First-principles data

Ti2CoPd3Ge3 (space group Amm2) was studied in SevenNet-l3i5 (machine-learned potential), where its lowest optical phonon frequency at Γ (imaginary shown as negative) equals 73.77 cm^-1.
Within PBEsol, orthorhombic Sc<sub>2</sub>Ni<sub>4</sub>SiGeC<sub>2</sub> (space group Amm2, no. 38) is found to have an average volume per atom of 12.3 Å3/atom.